Simulation summary

CaScIn$_{2}$ (P4/mmm) / r2SCAN / shortest Sc–In bond length: 3.09 Å / shortest Ca–In bond length: 3.30 Å
Ta$_{4}$GeSiC$_{2}$ (P$\bar{6}$m2) / r2SCAN / plasma frequency: 4.61 eV / rms band velocity at the Fermi level: 6.23 ×10⁵ m/s / bulk resistivity × electron mean free path: 15.2 ×10⁻¹⁶ Ω m² / ħω_p,min: 4.40 eV / largest intraband plasma frequency: 5.01 eV / ρλ product along the best axis: 13.0 ×10⁻¹⁶ Ω m²
TiCrIrAl (F$\bar{4}$3m) / r2SCAN / unscreened free-carrier plasma energy ħω_p: 1.36 eV / lowest volume plasmon energy E$_{p}$: 19.39 eV / fraction of incident sunlight absorbed by an opaque specimen: 50 % / daylight transmission at 10 nm thickness: 19 % / mean imaginary part of the interband dielectric function from 800 to 2500 nm: 13
KPbPaS4 (Imma) / HSE06 / calculated energy gap: 2.57 eV
BaPdScS3 (Cmcm) / r2SCAN / Bader volume averaged over Ba sites: 25.3 Å³ / Bader volume averaged over Pd sites: 18.0 Å³ / Bader volume averaged over Sc sites: 10.4 Å³ / Bader volume averaged over S sites: 25.9 Å³
TlCeBr$_{6}$ (R$\bar{3}$) / r²SCAN+rVV10 / calculated energy gap: 0.00 eV
Y$_{3}$Ru$_{8}$B$_{6}$ (Fmmm) / r2SCAN / calculated energy gap: 0.00 eV
Y$_{2}$Ir$_{4}$CuGe$_{3}$ (P$\bar{4}$m2) / r2SCAN / 4d orbital population per Y atom (occupied states): 2.0 / E$_{F}$-referenced center of mass of the occupied Y 4d partial DOS: -2.97 eV / 5d orbital population per Ir atom (occupied states): 8.2 / E$_{F}$-referenced center of mass of the occupied Ir 5d partial DOS: -3.09 eV / 3d orbital population per Cu atom (occupied states): 9.7 / E$_{F}$-referenced center of mass of the occupied Cu 3d partial DOS: -3.10 eV